According to DFT-HSE06, hydrogen in an interstitial position neighboring the gallium vacancy in zinc-blende gallium monoarsenide (charge -1, spin 1/2, about Cs symmetry, nucleus: As with 4 Ga at 2.45 to 2.47 Å, 4.15 Å from the atom with the most spin, mean of 2 alike) (remark: probably depends on the cell's size; rough, as it's sensitive to the k-mesh) has a quadrupole coupling constant e²qQ/h of ⁷⁵As of 9.08 MHz and an EFG asymmetry parameter η of 0.28.